First-principles data

At the optB88-vdW level, monoclinic Cd$_3$PBrI$_2$ [Pm, no. 6] shows a volume of 35 A^3/atom.